Calculated properties

r²SCAN run on orthorhombic Sr2Pt3Au4 [#69] finished: mean Bader basin volume (Sr) = 16.5 Å³, mean Bader basin volume (Pt) = 19.7 Å³, mean Bader basin volume (Au) = 22.3 Å³
r²SCAN run on tetragonal RbAuH3 [#139] finished: mean Bader basin volume (Rb) = 27.2 Å³, mean Bader basin volume (Au) = 28.4 Å³, mean Bader basin volume (H) = 8.5 Å³
r²SCAN run on ferroelectric CsH2PO4 finished: mean Bader basin volume (Cs) = 36.4 Å³, mean Bader basin volume (H) = 1.2 Å³, mean Bader basin volume (P) = 2.9 Å³, mean Bader basin volume (O) = 18.6 Å³
r²SCAN run on monoclinic ordered FeSb0.5As1.5 [#6] finished: mean Bader basin volume (Fe) = 11.5 Å³, mean Bader basin volume (Sb) = 21.9 Å³, mean Bader basin volume (As) = 19.3 Å³